orthorhombic CrSI [Pmmn] | r2SCAN+rVV10 (remark: the magnetic order is undecided) | largest atomic moment: 2.80 μB | magnetisation: 0.46 T | lead of parallel spins over the best other order: 0.0 meV per magnetic atom
defect chalcopyrite HgGa2S4 [I-4] | r2SCANh | net moment: 0.00 μB/atom
orthorhombic ReP2O7 [Pnnm] | r2SCAN meta-GGA | largest atomic moment: 1.41 μB | magnetisation: 0.00 T | lead of parallel spins over the best other order: -47 meV per magnetic atom
tetragonal SrSO4 [I41/a] | r2SCAN meta-GGA | density: 3.98 g/cm³ | cohesive energy: 5.07 eV/atom; vs experiment: SrSO4 (celestite, Pnma): density 4 g/cm³ (specific gravity)
orthorhombic LuHf2TaO8 [Cmc21] | HSE06, on the structure from r2SCAN | electronic permittivity in HSE06: 4.28
hexagonal CsFe3Sb5 [P6/mmm] | r2SCAN meta-GGA | energy of formation: -0.09 eV/atom
ferroelectric α-K2ZnBr4 | DFT (PBE) | density: 3.05 g/cm³ | energy above competing phases: -26 meV/atom | cohesive energy: 2.62 eV/atom
rhombohedral MnCuGe [R3m] | r2SCAN meta-GGA | bulk modulus: 96 GPa